Calculated properties

Cr4ZnGaC2 [P-6m2] by r2SCAN meta-GGA → permittivity at 633 nm (ε1) -1.6, permittivity at 633 nm (ε2) 20
Ir2 Sc3 Zn1 [P4/mmm] by r2SCAN meta-GGA → permittivity at 633 nm (ε1) -5.9, permittivity at 633 nm (ε2) 15
AgAu2 [Cmcm] by r2SCAN meta-GGA → permittivity at 633 nm (ε1) -14, permittivity at 633 nm (ε2) 2.2
As2 Lu3 Se1 [P-3m1] by r2SCAN meta-GGA → permittivity at 633 nm (ε1) 7.8, permittivity at 633 nm (ε2) 2.5
Hf1 Pd5 Sn1 [P4/mmm] by r2SCAN meta-GGA → permittivity at 633 nm (ε1) 6.3, permittivity at 633 nm (ε2) 42
Hf2AuAl [Amm2] by r2SCAN meta-GGA → permittivity at 633 nm (ε1) -0.17, permittivity at 633 nm (ε2) 15
Au1 La1 Si3 Sr1 [Fmmm] by r2SCAN meta-GGA → permittivity at 633 nm (ε1) 11, permittivity at 633 nm (ε2) 16
Ca3Cu4Ga4 [I-43m] by r2SCAN meta-GGA → permittivity at 633 nm (ε1) -5.5, permittivity at 633 nm (ε2) 19
S1 Te2 Y6 [C2/m] by r²SCAN+rVV10 → permittivity at 633 nm (ε1) 0.36, permittivity at 633 nm (ε2) 15
Cl6 Cr1 Ni1 [P-31m] by r²SCAN+U+rVV10 → permittivity at 633 nm (ε1) 3.5, permittivity at 633 nm (ε2) 0.62
Ir1 Ni1 Sc1 [Imma] by r2SCAN meta-GGA → permittivity at 633 nm (ε1) -6.8, permittivity at 633 nm (ε2) 32
Ta2NbW5 [I4/mmm] by r2SCAN meta-GGA → permittivity at 633 nm (ε1) -5.2, permittivity at 633 nm (ε2) 19
Al1 Cr1 Mn1 Ti1 [F-43m] by r2SCAN meta-GGA → permittivity at 633 nm (ε1) 7.9, permittivity at 633 nm (ε2) 26
Mg1 Si1 Zn1 [Pnma] by r2SCAN meta-GGA → permittivity at 633 nm (ε1) 29, permittivity at 633 nm (ε2) 28
Ga5 Sc2 Zn1 [Pbam] by r2SCAN meta-GGA → permittivity at 633 nm (ε1) -4.4, permittivity at 633 nm (ε2) 46
Mn1 Ni6 Zr1 [P4/mmm] by r2SCAN meta-GGA → permittivity at 633 nm (ε1) 3.2, permittivity at 633 nm (ε2) 34
Pd6AgAu [P4/mmm] by r2SCAN meta-GGA → permittivity at 633 nm (ε1) -11, permittivity at 633 nm (ε2) 17
Fe2 Hf3 In1 [P4/mmm] by r2SCAN meta-GGA → permittivity at 633 nm (ε1) 10, permittivity at 633 nm (ε2) 22
Ga5 W2 [P4/mbm] by r2SCAN meta-GGA → permittivity at 633 nm (ε1) 2.3, permittivity at 633 nm (ε2) 24
Ir3 Y2 Zr1 [P-3m1] by r2SCAN meta-GGA → permittivity at 633 nm (ε1) -3.7, permittivity at 633 nm (ε2) 12
Fe2 Ga1 Pt1 [P4/mmm] by r2SCAN meta-GGA → permittivity at 633 nm (ε1) -5.4, permittivity at 633 nm (ε2) 20
Al2 Cu1 Mg1 [Cmcm] by r2SCAN meta-GGA → permittivity at 633 nm (ε1) -6.6, permittivity at 633 nm (ε2) 33
Cu1 Ge2 Ir1 La1 [I-4m2] by r2SCAN meta-GGA → permittivity at 633 nm (ε1) 3.3, permittivity at 633 nm (ε2) 13
Al1 Ta3 V8 [P3m1] by r2SCAN meta-GGA → permittivity at 633 nm (ε1) 1.3, permittivity at 633 nm (ε2) 30